Simulation summary

In6TeSe2S12 [I4/m] / hybrid DFT (HSE06) / energy of mixing from In2TeS4 and In2SeS4 in the I4/m structure 3.243 meV/atom